Calculated properties

Calculations on the band of the O-H stretch of OH bonded to Si (2 modes per cell) at the reacting site after the step O-H* + O-HfBr3* → (O)2HfBr2* + HBr (earlier: HfBr4 binds at O-H and loses Br as HBr) on amorphous SiO2 with a surface OH density of 4.1 nm⁻² (1.5 nm² surface cell) with rev-vdW-DF2 (remark: one small patch, and a learned potential made the glass; the product may have lower forms) yield an average interatomic distance in the bonds that stretch of 0.972 Å.